[HSE06 on r2SCAN geometries] amorphous InGaZnO4, In atom (neighbours O at 2.06, 2.12, 2.15, 2.20 and 2.31 Å; nearest metal In at 3.27 Å; 4.99 Å from the defect) at an O vacancy (charge +1; the missing O was bonded to 1 In and 3 Zn; nearest metals Zn at 1.9 Å, Zn at 2.0 Å, In at 2.2 Å, Zn at 2.4 Å and Ga at 3.4 Å) (remark: a learned potential made the glass; it may ionize in a larger cell; this form is never the stable one in HSE06): integrated s spin density within the atom's PAW sphere = 0.008 electrons, n_p↑ − n_p↓ within the atomic PAW sphere = 0.002 electrons, atomic d spin population ρ_d within the PAW radius = 0.000 electrons